Calculated properties

formula & space group & theory & result \\
\hline
monoclinic TiRb2Cl2F4 & C2/m & r2SCAN & electrons per atom (filled shells, F 2p) 5.6; band centre from the valence band top (filled shells, F 2p) -2.58 eV \\
tetragonal intermetallic PrZn11 & I4_1/amd & r2SCAN & electrons per atom (filled shells, Pr 5d) 3.3; band centre from the Fermi level (filled shells, Pr 5d) -2.44 eV; electrons per atom (filled shells, Zn 3d) 10; band centre from the Fermi level (filled shells, Zn 3d) -8.01 eV \\
rhombohedral intermetallic Eu3Pt2 & R-3 & r2SCAN & electrons per atom (filled shells, Eu 5d) 1.5; band centre from the Fermi level (filled shells, Eu 5d) -2.45 eV; electrons per atom (filled shells, Eu 4f) 6.8; band centre from the Fermi level (filled shells, Eu 4f) -0.31 eV; electrons per atom (filled shells, Pt 5d) 9.0; band centre from the Fermi level (filled shells, Pt 5d) -3.05 eV \\
orthorhombic Fe3GeC & Cmcm & r2SCAN & electrons per atom (filled shells, Fe 3d) 6.7; band centre from the Fermi level (filled shells, Fe 3d) -2.89 eV; electrons per atom (filled shells, Ge 4s) 1.4; band centre from the Fermi level (filled shells, Ge 4s) -10.07 eV; electrons per atom (filled shells, Ge 4p) 3.1; band centre from the Fermi level (filled shells, Ge 4p) -4.58 eV \\
tetragonal CsBC4N4 & I4_1/a & r2SCAN & electrons per atom (filled shells, Cs 5p) 6.0; band centre from the valence band top (filled shells, Cs 5p) -4.12 eV; electrons per atom (filled shells, B 2p) 2.3; band centre from the valence band top (filled shells, B 2p) -4.51 eV; electrons per atom (filled shells, C 2p) 2.5; band centre from the valence band top (filled shells, C 2p) -1.77 eV \\
TaRh4Pt7 & P-1 & r2SCAN & electrons per atom (filled shells, Ta 5d) 3.7; band centre from the Fermi level (filled shells, Ta 5d) -3.89 eV; electrons per atom (filled shells, Rh 4d) 8.2; band centre from the Fermi level (filled shells, Rh 4d) -2.72 eV; electrons per atom (filled shells, Pt 5d) 8.9; band centre from the Fermi level (filled shells, Pt 5d) -3.80 eV \\
NiCrAsO6 & P42nm & r2SCAN+U & electrons per atom (filled shells, Ni 3d) 8.1; band centre from the Fermi level (filled shells, Ni 3d) -3.37 eV; electrons per atom (filled shells, Cr 3d) 3.9; band centre from the Fermi level (filled shells, Cr 3d) -3.59 eV; electrons per atom (filled shells, As 4s) 0.6; band centre from the Fermi level (filled shells, As 4s) -10.33 eV \\
NbVNi14 & P4/mmm & r2SCAN & electrons per atom (filled shells, Nb 4d) 4.4; band centre from the Fermi level (filled shells, Nb 4d) -3.69 eV; electrons per atom (filled shells, V 3d) 3.9; band centre from the Fermi level (filled shells, V 3d) -2.73 eV; electrons per atom (filled shells, Ni 3d) 8.8; band centre from the Fermi level (filled shells, Ni 3d) -2.26 eV \\